formula	case	theory	remark	internuclear distance of the carbon-hydrogen bond [angstrom]	internuclear distance of the carbon-nitrogen bond [angstrom]	internuclear distance of the carbon-silicon bond [angstrom]	height relative to the topmost heavy atom of the surface before adsorption [angstrom]
amorphous SiO2 with 4.1 OH per nm²	C atom (in C2H6NSi; bonded to 2 H, N and Si) of the adsorbed product of the step O-SiH(NMe2)2* → O-SiH(NMeCH2)* + HNMe2 (earlier: SiH(NMe2)3 binds at O-H and loses NMe2 as HNMe2), coverage 0.69 per nm²	r2SCAN+rVV10	one small patch, and a learned potential made the glass; the surface is metastable, as it has a lower form; the product may have lower forms	1.09	1.54	1.81	1.5